DFT results

YFe4Ge2, film with its surfaces parallel to the (100) planes, ~7 Å thick; PBEsol+DMFT; largest local d moment surviving at long times in the paramagnet 1.788 μB; instantaneous d-shell moment (maximum over sites) 2.351 μB
tetragonal FeCoNi2 in No. 123, neutral Fe-on-Ni antisite, 32-site supercell; PBEsol+DMFT; largest local d moment surviving at long times in the paramagnet 2.356 μB; instantaneous d-shell moment (maximum over sites) 2.645 μB
ZrNi5Pt3 in Imm2; PBEsol+DMFT; largest local d moment surviving at long times in the paramagnet 0.338 μB; instantaneous d-shell moment (maximum over sites) 1.042 μB; m*/m_band 1.958
hexagonal lithium manganese borate, Pb substitutional on Li, 1 out of 6; PBEsol+DMFT (remark: not the ground state); largest local d moment surviving at long times in the paramagnet 4.841 μB; instantaneous d-shell moment (maximum over sites) 4.857 μB
tetragonal Cr2FeGaN in No. 123; PBEsol+DMFT; largest local d moment surviving at long times in the paramagnet 1.544 μB; instantaneous d-shell moment (maximum over sites) 2.541 μB
rhombohedral copper(II) stannate in No. 148; PBEsol+DMFT; largest local d moment surviving at long times in the paramagnet 0.932 μB; instantaneous d-shell moment (maximum over sites) 0.970 μB
FeCo2Pt5Ni2 in P4/mmm, (110) surface, 3.8 Å film; PBEsol+DMFT; largest local d moment surviving at long times in the paramagnet 2.873 μB; instantaneous d-shell moment (maximum over sites) 3.011 μB
tetragonal Co2PtPdSi2 in No. 99, neutral Si vacancy (next to 4 Co, 1 Pd and 4 Pt), 24-site supercell; PBEsol+DMFT; largest local d moment surviving at long times in the paramagnet 0.741 μB; instantaneous d-shell moment (maximum over sites) 1.520 μB